Crystal & Space group & Functional & Enthalpy of formation [eV per atom] & lab value \\
\hline
HgWO4 & P-421m & r²SCANh & -1.52 & HgWO4 (C2/c): formation enthalpy -937 kJ/mol (298 K) \\
VCr3S6 & No. 146 & r2SCAN meta-GGA & -1.07 & - \\